Within harmonic transition-state theory on optB88-vdW//rev-vdW-DF2, the reaction Al(MeCp)I* → AlI* + (MeCp)* on Al/Sc-terminated Al3Sc(111) (remark: the same calculation in rev-vdW-DF2 missed its lab check on barriers) is found to have a log10 of the reverse rate coefficient in s⁻¹ per surface site at 300 °C, for unit coverages of the reacting species of 7.5. An isolated [0001] nanowire with a diameter of 1.06 nm, made of WC (space group P-6m2) (24 atoms per unit cell, composition W12C12) was studied in r2SCAN meta-GGA (remark: magnetic here, unlike the bulk, perhaps spuriously; functionals differ widely on its moments), where its DOS at EF equals 0.626 states/(eV atom). a single Al vacancy at the mixed Al/Rh-terminated RhAl(211) surface (CsCl type) (ideal bulk termination) was studied in DFT (PBEsol) (remark: not checked against measurements; this ideal face wouldn't be stable in equilibrium), where its effective formation energy E_f,eff at T = 300 °C, referenced to the stoichiometric bulk equals 1.28 eV. the gas-phase dissociative ionization e⁻ + InMe2(tBu) → InMe(tBu)⁺ + CH3 + 2 e⁻ was studied in ωB97M-V//ωB97X-D3(BJ) (remark: not checked against measurements), where its thermochemical threshold at 0 K equals 8.34 eV.